Relaxed structures from a DFT study of one H2 molecule in amorphous La2Si2O7

They can include metastable forms, forms that only their symmetry keeps from distorting, and reference structures, such as a clean host or a free molecule. Many lattices were held, and may come from another functional. Learned potentials proposed many of the starting structures, and made any amorphous part.

A cell of the film with one added H2 (2 H, 20 La, 70 O and 20 Si atoms), relaxed in r2SCAN+rVV10:
112
Lattice="11.8269 -0.1896 -0.4347 -0.1991 11.0832 0.3887 -0.4164 0.3654 11.9932" pbc="T T T"
La 5.825 4.298 0.13
O 10.518 5.799 0.514
O 3.507 3.723 0.743
O 0.689 4.007 0.806
O 4.791 6.588 1.016
La 11.557 1.109 1.305
La 7.779 9.985 1.311
Si 2.149 3.91 1.599
O 6.462 2.61 1.717
O 9.835 8.362 1.678
O 8.703 1.001 1.821
La 4.005 1.271 1.885
O 7.086 7.737 1.854
O 1.056 8.405 1.939
O 1.483 11.107 2.143
La 8.837 6.101 2.229
O 1.913 2.435 2.278
Si 5.805 6.867 2.283
Si 7.83 2.174 2.513
O 3.43 9.646 2.494
O 6.321 5.374 2.645
O 8.91 3.493 2.667
Si 1.778 9.641 2.707
O 5.902 10.26 2.72
O 2.132 4.995 2.802
O 10.974 10.36 3.087
Si 10.104 8.974 3.166
O 11.361 2.408 3.289
O 10.816 5.096 3.42
O 4.971 7.701 3.39
Si 4.748 9.316 3.369
Si 10.285 3.557 3.646
O 8.649 9.47 3.705
La 1.026 6.838 3.801
O 4.202 2.403 3.881
O 7.366 1.853 4.05
O 10.841 7.909 4.16
O 1.591 9.299 4.293
H 2.354 0.378 4.389
H 3.004 0.723 4.581
La 2.027 3.103 4.604
La 5.817 3.899 4.625
O 8.396 6.403 4.687
O 4.67 9.835 4.894
La 7.041 10.594 5.048
O 9.865 3.506 5.202
O 3.661 4.542 5.567
La 10.967 10.385 5.594
O 2.79 7.097 5.696
O 1.115 5.169 5.807
La 10.432 5.686 6.002
O 6.074 6.054 6.006
Si 7.509 6.831 5.983
Si 2.636 5.594 6.26
O 7.167 8.412 6.33
La 2.888 9.379 6.313
O 8.94 11.002 6.305
O 11.52 1.297 6.604
O 7.245 3.429 6.64
O 2.179 2.307 6.831
La 9.233 2.011 6.93
O 6.772 0.195 7.205
O 8.456 6.347 7.273
O 10.403 8.923 7.305
O 1.197 10.711 7.313
Si 1.213 1.163 7.485
O 3.857 11.088 7.615
Si 5.366 0.681 7.794
O 5.212 2.357 7.782
O 2.994 5.503 7.866
O 10.28 4.062 7.987
La 5.097 6.854 8.011
Si 6.508 3.362 8.052
O -0.086 6.921 8.235
La 8.284 9.488 8.283
Si 11.099 8.06 8.478
O 3.277 8.373 8.481
O 9.56 0.293 8.837
La 3.002 3.262 8.844
O 6.103 4.75 8.754
O 1.733 1.206 9.041
O 7.581 2.564 9.078
Si 11.287 3.746 9.213
O 6.896 7.725 9.332
O 5.172 0.386 9.419
O 9.873 7.729 9.537
O 11.222 2.178 9.638
O 1.008 4.362 9.551
La 8.43 5.654 9.564
La 1.806 6.756 9.707
O 0.44 8.97 9.806
La 2.656 10.225 9.87
Si 10.281 0.928 10.109
O 10.537 4.629 10.419
O 4.701 2.83 10.538
O 4.229 6.37 10.51
Si 7.752 2.413 10.742
Si 5.102 1.283 10.799
Si 6.924 8.042 10.955
O 9.182 1.729 11.078
O 8.008 9.208 11.211
O 6.681 1.282 11.299
O 7.577 3.891 11.295
O 5.431 8.658 11.318
O 2.785 8.422 11.361
Si 4.158 7.645 11.544
O 7.202 6.568 11.593
O 0.421 6.742 11.611
O 10.794 11.032 11.557
O 4.051 0.539 11.722
Si 11.259 5.408 11.692
La 10.864 8.59 11.68

A cell of the film with one added H2 (2 H, 20 La, 70 O and 20 Si atoms), relaxed in r2SCAN+rVV10:
112
Lattice="11.8269 -0.1896 -0.4347 -0.1991 11.0832 0.3887 -0.4164 0.3654 11.9932" pbc="T T T"
La 5.904 4.259 0.138
O 1.299 4.58 0.49
H 10.303 3.111 0.589
O 3.755 3.524 0.896
O 10.971 5.927 0.856
O 4.839 6.53 1.041
H 10.756 3.38 1.122
La 7.67 9.946 1.286
La 11.606 0.903 1.434
Si 2.344 3.942 1.556
O 9.684 8.555 1.563
O 6.453 2.525 1.703
O 0.923 8.624 1.763
O 8.663 0.894 1.883
O 7.137 7.66 1.91
La 4.03 1.205 1.969
O 1.692 2.544 2.092
O 1.841 0.051 2.342
La 8.913 6.062 2.32
Si 5.846 6.796 2.324
O 3.412 9.428 2.381
Si 7.768 2.066 2.556
O 6.369 5.301 2.667
O 5.842 10.178 2.741
O 8.832 3.371 2.82
O 2.383 4.921 2.847
Si 1.8 9.527 2.783
Si 10.052 8.895 3.119
O 11.095 10.143 3.167
La 0.852 6.653 3.341
O 10.903 4.78 3.432
O 5.024 7.624 3.445
Si 4.677 9.215 3.365
O 11.175 2.055 3.527
O 10.658 7.516 3.743
Si 10.212 3.344 3.785
O 4.07 2.325 3.916
O 8.723 9.471 3.853
O 7.206 1.735 4.053
O 1.664 8.793 4.232
La 2.031 3.117 4.567
La 5.804 3.857 4.651
O 8.408 6.339 4.653
O 4.498 9.838 4.845
La 6.92 10.525 5.097
O 9.821 3.49 5.342
O 3.686 4.513 5.53
La 10.754 10.707 5.493
O 1.273 5.557 5.617
La 10.524 5.721 5.933
O 8.952 0.05 6.008
O 6.146 5.924 6.011
Si 7.529 6.769 5.957
O 3.437 7.144 6.05
Si 2.792 5.684 6.22
O 7.123 8.336 6.3
La 2.756 9.375 6.332
O 7.185 3.345 6.675
O 11.394 1.392 6.75
O 1.13 11.064 6.809
O 1.986 2.586 6.862
La 9.201 2.066 7.124
O 10.406 9.03 7.112
O 8.543 6.349 7.205
Si 1.142 1.289 7.391
O 6.393 11.154 7.602
O 3.68 11.109 7.676
Si 5.233 0.646 7.815
O 5.127 2.332 7.806
O 2.968 5.424 7.862
La 5.058 6.873 7.937
Si 6.433 3.32 8.083
O 10.201 4.235 8.14
O -0.047 7.053 8.105
La 8.267 9.505 8.248
Si 11.115 8.206 8.315
O 3.248 8.444 8.55
O 6.121 4.741 8.759
O 9.646 0.216 8.921
O 1.701 1.166 8.926
La 2.925 3.293 8.899
O 7.502 2.487 9.108
Si 11.242 3.87 9.326
O 6.908 7.7 9.296
La 8.442 5.661 9.444
O 9.859 7.881 9.356
O 5.115 0.373 9.451
O 0.955 4.455 9.589
La 1.818 6.835 9.626
O 0.457 9.172 9.588
O 11.136 2.286 9.66
La 2.627 10.253 9.986
Si 10.318 0.968 10.154
O 4.716 2.846 10.528
O 4.237 6.315 10.528
O 10.557 4.713 10.611
Si 5.053 1.295 10.813
Si 7.719 2.356 10.765
Si 6.979 8.024 10.911
O 9.131 1.633 11.107
O 8.005 9.256 11.123
O 6.625 1.253 11.338
O 7.624 3.845 11.305
O 0.158 7.096 11.265
O 2.809 8.362 11.4
O 5.483 8.581 11.353
O 7.405 6.593 11.568
Si 4.185 7.583 11.563
La 10.682 8.766 11.555
O 10.966 11.176 11.601
O 3.97 0.569 11.72
Si -0.391 5.85 12.089

A cell of the film with one added H2 (2 H, 20 La, 70 O and 20 Si atoms), relaxed in r2SCAN+rVV10:
112
Lattice="11.8269 -0.1896 -0.4347 -0.1991 11.0832 0.3887 -0.4164 0.3654 11.9932" pbc="T T T"
O 4.659 0.145 -0.129
La 5.786 4.237 0.095
O 10.59 5.761 0.556
O 3.527 3.644 0.74
O 0.722 3.948 0.747
O 4.751 6.49 0.891
H 4.156 9.325 1.068
La 11.589 1.115 1.217
H 3.697 8.785 1.291
La 7.64 9.94 1.356
Si 2.162 3.837 1.575
O 6.371 2.569 1.726
O 9.787 8.185 1.688
O 8.545 0.921 1.833
O 6.959 7.704 1.882
La 4.045 1.203 1.958
O 1.57 11.103 2.001
La 8.74 6.033 2.162
Si 5.678 6.798 2.221
O 1.914 2.39 2.29
O 1.025 8.548 2.375
Si 7.734 2.126 2.526
O 8.836 3.429 2.647
O 6.226 5.318 2.601
O 2.128 4.938 2.756
O 10.847 10.332 2.802
O 5.735 10.175 2.89
Si 10.069 8.931 3.117
Si 1.581 9.915 3.068
O 11.314 2.379 3.218
O 4.725 7.573 3.267
O 10.734 5.05 3.367
O 3.225 9.753 3.409
Si 10.226 3.503 3.601
Si 4.717 9.153 3.642
La 0.89 6.648 3.684
O 8.613 9.416 3.667
O 4.15 2.282 3.981
O 7.278 1.832 4.066
O 10.896 8.005 4.185
La 2.003 3 4.617
La 5.762 3.874 4.619
O 1.19 10.273 4.621
O 8.439 6.369 4.668
La 7.081 10.544 5.089
O 9.848 3.461 5.164
O 4.986 9.311 5.229
O 3.601 4.623 5.419
O 2.538 7.16 5.536
La 11.017 10.346 5.589
O 1.053 5.102 5.77
La 10.448 5.618 6.001
O 6.098 6.083 5.964
Si 7.572 6.792 5.981
Si 2.563 5.647 6.143
La 2.851 9.484 6.193
O 8.958 11.009 6.293
O 7.352 8.37 6.393
O 7.226 3.421 6.596
O 2.237 2.277 6.834
La 9.232 2 6.899
O -0.262 1.501 7.015
O 6.807 0.185 7.265
O 8.481 6.211 7.263
O 10.404 8.951 7.37
Si 1.235 1.183 7.53
O 1.225 10.685 7.504
O 3.902 11.075 7.549
O 2.988 5.572 7.732
Si 5.378 0.663 7.803
O 5.241 2.337 7.792
La 5.109 6.921 7.927
Si 6.521 3.374 8.023
O 10.334 3.989 7.966
O -0.177 6.893 8.28
O 3.219 8.38 8.329
La 8.3 9.524 8.332
Si 11.06 8.053 8.531
O 6.067 4.755 8.705
O 9.583 0.367 8.813
La 3.068 3.316 8.797
O 1.781 1.289 9.076
O 7.634 2.633 9.053
Si 11.338 3.733 9.205
O 6.931 7.699 9.321
O 5.106 0.356 9.419
O 1.054 4.365 9.513
La 8.434 5.64 9.557
La 1.786 6.743 9.617
O 9.858 7.746 9.622
O 11.305 2.187 9.71
La 2.591 10.198 9.721
O 0.426 8.933 9.845
Si 10.316 0.946 10.1
O 10.594 4.676 10.375
O 4.231 6.309 10.385
O 4.692 2.787 10.528
Si 7.796 2.426 10.714
Si 5.139 1.256 10.801
Si 6.933 8.031 10.942
O 9.237 1.773 11.075
O 6.742 1.266 11.206
O 2.781 8.347 11.184
O 7.955 9.241 11.235
O 7.58 3.887 11.305
O 5.414 8.6 11.258
Si 4.149 7.574 11.425
O 10.793 10.989 11.511
O 7.237 6.572 11.608
Si 11.312 5.396 11.685
O 0.49 6.753 11.677
La 10.924 8.585 11.767

A cell of the film with one added H2 (2 H, 20 La, 70 O and 20 Si atoms), relaxed in r2SCAN+rVV10:
112
Lattice="11.8146 0.2902 0.0813 0.3112 12.132 0.1225 0.0809 0.1179 11.0929" pbc="T T T"
Si 0.648 2.587 0.033
O 7.272 2.525 0.162
O 2.669 10.714 0.191
O 6.603 8.088 0.362
La 8.624 6.89 0.507
O 3.992 8.444 0.567
O 11.052 11.318 0.63
Si 5.228 7.308 0.709
O 11.214 2.08 0.757
O 9.473 9.234 0.781
La 3.578 3.273 1.034
O 1.178 3.635 1.141
Si 3.7 9.957 1.178
O 8.068 12.047 1.349
O 7.417 5.036 1.377
O 5.053 10.795 1.428
La 0.802 5.913 1.483
Si 7.204 3.431 1.551
La 1.006 12.024 1.778
O 5.74 2.968 2.109
O 3.11 5.3 2.333
O 5.269 6.898 2.295
La 5.776 0.532 2.518
O 1.084 7.761 2.646
O 2.897 9.739 2.61
O 8.333 3.09 2.683
O 10.302 0.709 2.806
O 3.445 1.248 2.818
O 7.324 9.976 2.813
La 9.711 10.852 2.8
O 8.378 7.471 2.898
O 10.95 5.506 3.155
Si 4.196 6.084 3.228
O 0.337 10.23 3.234
Si 1.489 9.107 3.368
O 0.936 1.438 3.498
La 10.581 2.762 3.522
H 8.145 0.875 3.711
Si 7.636 8.687 3.711
La 7.66 5.49 3.872
Si 2.402 1.016 4.069
O 5.138 4.978 4.061
O 3.663 7.139 4.297
H 7.835 0.65 4.371
O 6.447 8.093 4.598
La 4.51 9.475 4.59
O 5.728 11.654 4.736
Si 10.914 5.795 4.769
O 8.863 9.269 4.758
O 2.732 11.645 4.794
O 1.972 8.981 4.914
O 9.543 4.998 5.215
O 10.724 7.391 5.209
O 2.645 2.031 5.365
O 0.494 5.053 5.396
Si 5.239 4.438 5.619
O 5.032 2.824 5.715
Si 9.648 8.391 5.902
O 6.787 4.692 6.008
O 10.519 2.667 6.073
O 7.207 0.645 6.303
La 2.443 6.918 6.299
Si 6.145 11.997 6.254
O 10.8 12.065 6.349
La 1.152 10.661 6.444
Si 3.85 2.016 6.473
O 4.175 5.163 6.572
O 8.574 7.459 6.719
O 4.517 0.555 6.866
O 4.222 9.036 6.906
Si 10.734 1.343 7.006
O 10.337 9.37 6.963
O 6.409 10.542 7.043
La 0.911 3.425 7.105
O 0.427 1.115 7.49
La 8.565 3.794 7.464
O 1.228 8.439 7.586
La 8.918 11.349 7.625
O 3.158 2.504 7.828
Si 5.445 9.46 7.889
O 1.379 5.526 8.095
O 9.562 1.379 8.161
O 10.57 5.069 8.158
Si 7.868 7.385 8.206
O 6.426 8.168 8.17
O 2.306 11.006 8.37
O 7.585 5.842 8.58
La 11.277 7.554 8.628
O 3.451 6.869 8.686
O 6.45 3.117 8.812
La 5.28 5.243 8.821
La 3.218 0.417 9.277
O 8.872 8.025 9.303
O 5.015 10.171 9.275
Si 2.348 5.851 9.379
La 2.481 9.036 9.499
O 7.057 0.591 9.625
O 0.236 3.442 9.742
Si 10.61 4.582 9.72
O 9.387 3.577 9.893
O 9.453 10.972 9.868
Si 6.378 2.02 10.003
O 3.078 4.569 10.02
O 11.666 9.336 10.122
O 1.458 6.802 10.353
La 9.349 1.252 10.742
O 4.897 1.811 10.651
O 10.676 5.874 10.719
Si 10.526 10.192 10.846
O 1.943 1.647 10.911
O 5.114 6.124 10.922
La 7.217 10.505 11.132

A cell of the film with one added H2 (2 H, 20 La, 70 O and 20 Si atoms), relaxed in r2SCAN+rVV10:
112
Lattice="11.8146 0.2902 0.0813 0.3112 12.132 0.1225 0.0809 0.1179 11.0929" pbc="T T T"
Si 0.533 2.522 0.085
O 7.125 2.525 0.236
O 6.622 8.325 0.336
O 3.99 8.624 0.253
La 8.529 6.894 0.513
Si 5.225 7.525 0.562
O 10.949 11.267 0.69
O 11.174 1.923 0.816
O 10.029 8.828 0.763
La 3.443 3.125 1.041
Si 3.583 10.058 1.011
O 1.064 3.567 1.198
O 4.945 10.861 1.295
O 7.91 11.764 1.425
La 0.649 5.841 1.452
O 7.367 4.939 1.551
Si 7.016 3.351 1.679
La 0.892 11.973 1.96
O 5.536 2.856 2.135
O 3.215 5.236 2.189
O 5.086 7.233 2.169
O 2.822 9.725 2.433
La 5.723 0.391 2.601
O 2.975 1.196 2.59
La 9.617 10.44 2.639
O 1.334 7.51 2.692
O 8.099 2.821 2.789
O 8.372 7.692 2.776
Si 4.236 6.121 3.045
O 12.022 10.171 3.118
O 10.088 0.348 3.172
O 10.756 5.78 3.192
Si 1.524 8.973 3.248
O 6.875 9.912 3.403
H 11.76 2.968 3.605
O 5.388 5.208 3.833
La 7.941 5.506 3.853
Si 7.609 8.577 3.908
Si 2.804 0.461 4.038
H 0.163 2.128 3.992
O 3.647 7.035 4.223
O 1.676 11.866 4.227
O 4.408 11.613 4.329
La 4.688 9.208 4.368
O 6.845 0.622 4.604
La 9.182 1.724 4.575
Si 10.981 5.775 4.794
O 6.683 7.609 4.762
O 2.067 9.015 4.79
O 8.934 9.196 4.783
O 4.603 3.18 5.196
O 2.732 1.464 5.345
O 0.621 5.04 5.306
Si 5.321 4.623 5.375
O 9.698 4.917 5.373
O 10.873 7.364 5.369
O 6.887 4.412 5.753
Si 9.788 8.422 5.935
La 2.372 6.827 6.143
Si 6.479 0.557 6.178
Si 3.888 2.179 6.225
La 0.999 10.528 6.261
O 4.463 5.46 6.443
O 10.877 12.293 6.546
O 5.036 1.11 6.707
O 4.698 9.292 6.69
O 7.819 1.239 6.8
O 10.421 2.693 6.838
O 8.76 7.538 6.825
O 10.481 9.511 6.885
O 6.754 11.11 6.859
La 0.769 3.537 7.179
O 1.262 8.388 7.422
O 3.167 2.756 7.539
Si 10.929 1.309 7.553
La 8.464 3.993 7.574
Si 5.742 10.005 7.658
O 0.684 1.219 7.774
La 9.11 11.297 7.893
O 2.373 10.986 8.002
O 1.334 5.574 8.1
Si 7.887 7.612 8.213
O 6.947 8.979 8.212
O 10.502 5.215 8.315
O 7.202 6.172 8.362
O 3.388 6.935 8.645
La 11.287 7.58 8.665
O 10.07 0.859 8.841
O 6.489 3.246 8.837
La 5.094 5.191 8.798
La 2.924 0.628 9.009
O 5.118 10.703 8.983
La 2.477 9.153 9.297
Si 2.273 5.977 9.391
O 8.972 7.86 9.386
O 7.141 0.721 9.622
Si 10.513 4.597 9.833
O 11.704 9.679 9.761
O 9.269 3.598 9.915
O 11.924 3.717 9.899
Si 6.343 2.097 9.971
O 2.976 4.714 10.088
O 9.216 10.705 10.105
O 1.337 6.946 10.306
O 4.8 1.847 10.407
O 1.876 1.686 10.838
O 5.29 6.32 10.796
Si 10.588 10.123 10.826
La 6.843 10.702 10.79
O 10.611 5.821 10.901
La 9.226 1.215 11.044
O 2.614 10.92 11.134

A cell of the film with one added H2 (2 H, 20 La, 70 O and 20 Si atoms), relaxed in r2SCAN+rVV10:
112
Lattice="11.8146 0.2902 0.0813 0.3112 12.132 0.1225 0.0809 0.1179 11.0929" pbc="T T T"
Si 0.521 2.53 0.072
O 7.028 2.606 0.092
O 6.652 8.08 0.241
O 4.048 8.457 0.211
Si 5.249 7.311 0.528
La 8.632 6.811 0.628
O 10.938 11.279 0.664
O 11.173 1.944 0.845
O 10.126 8.784 0.76
La 3.476 3.175 0.974
Si 3.635 9.871 1.002
O 1.081 3.633 1.115
O 4.979 10.701 1.301
O 7.956 11.605 1.397
La 0.633 5.864 1.52
Si 7.047 3.22 1.629
O 7.475 4.79 1.767
La 0.964 11.946 1.839
O 5.56 2.808 2.152
O 3.102 5.309 2.209
O 5.17 7.088 2.158
O 8.151 2.28 2.389
O 2.888 9.435 2.408
O 2.942 1.233 2.493
La 5.778 0.307 2.558
La 9.709 10.357 2.626
O 8.287 7.812 2.814
O 0.294 9.814 2.832
Si 4.166 6.154 3.06
O 10.594 5.827 3.154
O 1.185 7.352 3.163
Si 1.538 8.907 3.276
O 10.487 12.372 3.324
O 6.805 10.027 3.483
Si 2.77 0.522 3.949
O 5.192 5.157 3.916
La 7.631 5.698 3.997
Si 7.558 8.71 3.959
H 7.122 3.015 4.14
O 1.653 11.902 4.143
O 3.653 7.148 4.208
O 4.367 11.665 4.262
La 9.221 1.616 4.513
La 4.627 9.296 4.506
O 6.866 0.523 4.585
Si 10.768 5.735 4.76
O 6.61 7.74 4.804
O 2.052 9.155 4.81
O 8.9 9.239 4.847
H 7.121 3.251 4.858
O 2.719 1.544 5.242
O 4.764 3.086 5.341
O 0.379 4.902 5.258
O 9.438 4.932 5.319
O 10.759 7.314 5.42
Si 5.037 4.674 5.488
La 1.968 6.822 5.817
Si 9.722 8.427 6.009
O 6.523 4.867 6.114
Si 6.47 0.494 6.15
Si 3.893 2.071 6.227
La 0.987 10.629 6.306
O 3.871 5.33 6.363
O 10.811 12.339 6.546
O 4.971 0.916 6.65
O 7.759 1.267 6.77
O 10.413 2.753 6.825
O 4.716 9.284 6.822
O 8.67 7.571 6.9
O 10.457 9.505 6.936
O 6.796 11.057 6.88
La 0.842 3.519 7.202
O 1.257 8.389 7.365
Si 10.878 1.364 7.554
O 3.168 2.591 7.559
La 8.419 4.013 7.592
O 0.651 1.184 7.729
Si 5.78 10.013 7.745
La 9.091 11.349 7.936
O 2.431 10.986 7.965
O 1.312 5.627 8.057
O 10.481 5.236 8.308
Si 7.899 7.623 8.356
O 6.973 9.008 8.368
O 7.197 6.202 8.549
O 6.404 3.157 8.708
La 5.079 5.189 8.681
O 3.44 6.915 8.742
La 11.318 7.587 8.719
O 10.023 0.937 8.855
La 2.959 0.59 9.058
O 5.149 10.732 9.053
La 2.581 9.1 9.198
Si 2.277 5.94 9.364
O 9.031 7.833 9.484
O 7.115 0.659 9.64
Si 10.507 4.592 9.81
O 11.788 9.685 9.775
Si 6.292 2.049 9.889
O 9.226 3.639 9.905
O 11.891 3.665 9.856
O 2.95 4.599 9.948
O 9.255 10.626 10.084
O 1.36 6.873 10.347
O 4.757 1.804 10.368
Si 10.64 10.107 10.814
La 6.901 10.534 10.811
O 1.848 1.657 10.855
O 10.658 5.777 10.918
O 5.221 6.043 10.865
La 9.165 1.242 11.146
O 2.655 10.775 11.164

A cell of the film with one added H2 (2 H, 20 La, 70 O and 20 Si atoms), relaxed in r2SCAN+rVV10:
112
Lattice="11.8146 0.2902 0.0813 0.3112 12.132 0.1225 0.0809 0.1179 11.0929" pbc="T T T"
Si 0.484 2.544 0.182
O 3.972 8.486 0.311
O 6.6 8.232 0.357
La 8.562 6.935 0.602
Si 5.227 7.411 0.611
O 10.824 11.392 0.628
O 9.753 9.032 0.823
O 11.066 2.051 0.966
Si 3.577 9.942 1.015
La 3.494 3.124 1.092
O 4.908 10.778 1.332
O 1.072 3.498 1.353
La 0.799 5.819 1.361
Si 7.047 3.389 1.539
O 7.893 11.808 1.452
O 7.406 4.968 1.756
La 0.939 11.841 1.754
O 8.374 2.592 2.075
O 5.678 2.83 2.214
O 3.177 5.244 2.216
O 5.133 7.131 2.231
O 2.756 9.619 2.406
O 3.093 1.269 2.612
La 5.676 0.361 2.693
La 9.585 10.704 2.741
O 1.19 7.424 2.787
O 8.332 7.714 2.887
O 11.972 10.144 3.012
O 10.314 0.535 3.057
O 10.937 5.401 3.092
Si 4.191 6.103 3.106
Si 1.437 8.92 3.228
La 10.309 2.677 3.279
O 6.814 9.985 3.382
O 5.24 5.122 3.944
Si 7.567 8.693 3.937
Si 2.708 0.503 4.001
La 7.676 5.688 4.049
O 1.55 11.987 4.048
O 3.602 7.062 4.237
La 4.603 9.243 4.424
O 4.208 11.552 4.36
O 6.501 0.512 4.728
Si 10.931 5.711 4.693
H 7.993 2.024 4.78
H 8.288 2.718 4.848
O 6.603 7.753 4.812
O 1.984 9.015 4.762
O 8.848 9.306 4.858
O 10.657 7.324 5.037
O 9.619 4.83 5.179
O 2.601 1.473 5.338
O 4.653 2.998 5.318
O 0.513 5.073 5.38
Si 5.189 4.512 5.481
O 6.747 4.512 5.911
Si 9.745 8.372 5.872
La 2.309 6.815 6.148
La 1.019 10.538 6.25
Si 6.262 0.409 6.3
Si 3.779 2.063 6.292
O 4.229 5.316 6.481
O 10.534 2.68 6.739
O 10.988 12.18 6.732
O 8.763 7.447 6.784
O 4.523 9.144 6.78
O 10.535 9.38 6.829
O 4.776 0.888 6.852
O 6.6 10.927 6.91
O 7.547 1.075 7.003
La 0.737 3.557 7.268
O 1.295 8.407 7.443
La 8.447 3.698 7.511
Si 10.903 1.332 7.591
O 3.055 2.705 7.571
Si 5.662 9.793 7.713
La 9.079 11.303 7.76
O 0.608 1.258 8.018
O 2.373 11.023 7.978
O 1.311 5.618 8.15
Si 7.901 7.464 8.198
O 6.848 8.726 8.158
O 10.495 5.166 8.295
O 7.271 6.001 8.366
O 6.321 3.116 8.598
O 3.441 6.886 8.662
La 11.286 7.63 8.711
O 9.816 1.081 8.764
La 5.131 5.165 8.808
La 2.808 0.651 9.047
O 5.068 10.421 9.089
La 2.656 9.146 9.2
Si 2.28 6.003 9.417
O 8.95 7.804 9.383
O 6.907 0.728 9.796
Si 10.473 4.642 9.838
O 11.575 9.665 9.839
Si 6.138 2.146 9.883
O 9.22 3.66 9.964
O 11.893 3.766 10.019
O 9.124 10.791 9.998
O 2.885 4.738 10.197
O 4.588 1.982 10.336
O 1.39 7.042 10.307
Si 10.432 10.212 10.823
O 10.618 5.893 10.882
O 5.29 6.182 10.877
La 6.854 10.639 10.858
La 9.042 1.324 11.014
O 1.735 1.597 10.953
O 6.936 2.999 11.076
O 2.631 10.82 11.114

A cell of the film with one added H2 (2 H, 20 La, 70 O and 20 Si atoms), relaxed in r2SCAN+rVV10:
112
Lattice="11.5944 0.433 0.0442 0.4232 11.7853 0.2698 0.0379 0.2659 11.5464" pbc="T T T"
O 1.77 0.672 0.114
O 2.527 7.486 0.214
O 5.321 1.488 0.419
Si 10.633 8.482 0.38
O 9.459 9.67 0.496
La 7.868 1.909 0.581
O 5.051 6.171 0.659
Si 4.41 2.756 0.794
Si 0.258 3.859 0.871
O 10.363 4.897 1.039
Si 6.139 4.991 1.119
Si 9.95 11.131 1.24
O 1.454 4.902 1.284
Si 1.724 1.397 1.528
O 3.112 2.289 1.723
La 6.936 9.891 1.717
O 0.526 2.491 1.813
O 5.176 3.823 1.801
O 10.895 7.763 1.792
O 4.434 10.687 1.925
O 8.514 11.578 1.943
O 7.066 5.697 2.226
O 11.041 10.817 2.337
O 8.513 3.003 2.398
La 1.679 7.099 2.463
O 1.632 0.341 2.717
H 5.451 0.749 2.783
La 9.521 6.139 2.951
O 8.028 8.317 3.099
O 3.534 8.429 3.322
Si 4.232 9.881 3.295
H 5.593 0.655 3.513
O 3.32 5.756 3.691
La 2.499 3.74 3.775
La 5.394 6.686 3.81
O 5.725 9.521 3.836
Si 8.487 3.076 3.993
O 0.238 5.143 4.013
O 0.898 8.423 4.104
O 6.975 2.621 4.549
La 10.772 10.133 4.482
Si 2.263 11.799 4.546
O 8.841 4.549 4.562
O 3.519 10.719 4.559
O 9.418 1.94 4.721
Si 8.144 8.508 4.733
O 4.32 2.971 4.974
O 2.064 1.384 5.111
O 9.532 7.735 5.082
O 0.959 11.158 5.207
O 6.081 5.004 5.272
O 8.148 10.057 5.276
Si 5.8 3.43 5.406
O 6.936 7.685 5.479
Si 0.312 5.267 5.632
La 2.301 8.503 5.867
La 7.704 0.695 6.099
O 1.364 3.998 6.075
La 11.242 1.861 6.173
O 1.091 6.566 6.18
O 5.878 11.953 6.246
La 5.705 9.767 6.33
O 10.587 5.494 6.583
La 8.145 5.807 6.637
O 10.337 11.552 6.719
La 3.796 1.384 6.914
O 6.019 2.808 6.92
O 11.856 9.453 6.917
O 4.284 7.692 6.99
O 3.188 10.48 7.403
Si 1.661 3.806 7.739
O 9.477 2.042 7.818
Si 11.123 10.613 7.769
O 0.792 2.443 7.989
O 3.253 3.57 8.022
O 5.966 5.864 8.051
La 11.227 7.419 8.137
Si 5.27 7.306 8.223
O 6.299 8.584 8.312
O 0.716 11.146 8.428
O 7.667 11.352 8.434
O 8.012 4.231 8.55
O 8.928 7.018 8.524
O 1.15 5.064 8.597
Si 2.351 10.897 8.704
O 10.268 9.826 8.853
O 2.439 0.511 9.026
O 5.086 0.989 9.049
Si 8.704 2.832 8.958
La 5.547 3.8 9.037
O 7.421 1.899 9.533
O 1.461 7.584 9.453
La 8.21 9.165 9.616
Si 7.009 12.236 9.608
O 4.605 7.199 9.77
O 2.549 9.912 10.035
La 0.103 1.496 10.087
O 9.54 3.192 10.302
La 8.889 5.686 10.512
La 2.412 5.543 10.55
Si 1.76 8.6 10.657
O 10.13 7.726 10.802
O 0.664 3.661 10.906
O 7.132 7.358 10.883
O 3.999 3.811 10.997
O 7.004 11.345 10.961
Si 5.529 7.614 11.111
La 4.335 11.569 11.189
O 9.896 0.762 11.433
O 6.92 4.514 11.411
O 0.397 9.147 11.37
O 5.381 9.145 11.577
